Calculated properties

gas-phase reaction [Mg(OSiMe3)2]2 → 2 Mg(OSiMe3)2 / a collision-limit estimate on ωB97M-V//PBE0-D3(BJ) (remark: not checked against measurements) / log10 of an upper bound on the high-pressure rate constant in s⁻¹ (200 °C): -9.5 / log10 of an upper bound on the high-pressure rate constant in s⁻¹ (300 °C): -4.2 / log10 of an upper bound on the high-pressure rate constant in s⁻¹ (400 °C): -0.5